First-principles data

Formula, System, Theory, Remark, Result
cation-codoped polar orthorhombic ZrO2 containing Y (12.5% of cation sites) and Nb (12.5% of cation sites), "zero pressure, one Zr24Y4Nb4O64 SQS", DFT (LDA), -, mean static permittivity (at fixed strain) 26.4; static permittivity along the long axis a (at fixed strain) 22.7; static permittivity along b (at fixed strain) 28.8; static permittivity along the polar axis c (at fixed strain) 27.8
bcc Mo(100) under a thin melt-quenched SiO2 layer deposited with about 4 extra O atoms per nm², "layer atom density 43 per nm², sample mean (N = 2), simulation cell area 159 Å²", LAK + Boltzmann transport, the same calculation in r2SCAN missed its lab check; a learned potential made the layer; the bare face reconstructs in this cell, "diffuseness 1 - p of electron scattering (share of drift momentum lost, 0 if specular) 0.789; added resistivity times thickness per surface of a thick film 10.61 μΩ cm nm"
"cleavage of hydrogen from surface-bound CH3N, with CH2N and H both staying adsorbed, on RuAl(100) terminated by aluminum", -, RPBE//rev-vdW-DF2, not checked against measurements, reaction energy (each species adsorbed separately) 0.07 eV
gaseous [GaH2Br]2, -, PBE0-D3(BJ), -, Ga-H distance (centre to ligand) 1.536 Å; Ga-Br distance (centre to ligand) 2.507 Å; intrinsic atomic orbital charge on the central Ga 0.45 e; Bader charge on the central Ga 1.25 e; distance between the two central atoms 3.360 Å
the reaction CH2CHCCH2* → CH2CHCCH* + H* on Ir(211), -, RPBE//rev-vdW-DF2, not checked against measurements, reaction energy (each species adsorbed separately) -0.20 eV
"neodymium-doped ZrO2 in the polar Pca2_1 phase, Nd on 6.25% of cation sites with compensating V_O on 1.56% of O sites", "(001) layer strained biaxially by +2%, random alloy modelled by a single Zr30Nd2O63 SQS, no domain walls, long axis as 1 and polarization direction as 3, fluorite taken as the nonpolar reference", DFT (r2SCAN), not checked against measurements, elastic constant C44 73 GPa; elastic constant C55 44 GPa; elastic constant C66 78 GPa
fluorosilicate glass (SiOF) with 7 atomic percent fluorine (model composition Si36F8O68), "reaction Si-O + NH3 → Si-NH2 + H-O of one molecule with one Si-O bond, at one 1.63 Å bond picked for a low transition state and for a low product, with the attacked Si bonded to 4 O, and the leaving O to 2 Si at an angle of 123° to the bond, with the molecule beside it, before it reacts", r²SCAN+rVV10, the glass is a bond-switching model; other bonds change too, distance from the attacked Si to the leaving O 1.63 Å; distance from the attacked Si to the molecule's N 4.18 Å; distance from the molecule's N to the transferred H 1.02 Å; distance from the leaving O to the transferred H 2.43 Å
Al/F co-doped CaTiO3 perovskite (1 Al replacing Ti and 1 F replacing O per 8 f.u.), "stress-free P1 cell, most stable ordering found, pseudocubic frame with a ≤ b ≤ c", PBEsol on r²SCAN+rVV10 geometries, not checked against measurements, mean Born effective charge of Ca along a 2.41 e; mean Born effective charge of Ca along b 2.44 e; mean Born effective charge of Ca along c 2.50 e; mean Born effective charge of Ti along a 6.66 e; mean Born effective charge of Ti along b 6.65 e; mean Born effective charge of Ti along c 6.44 e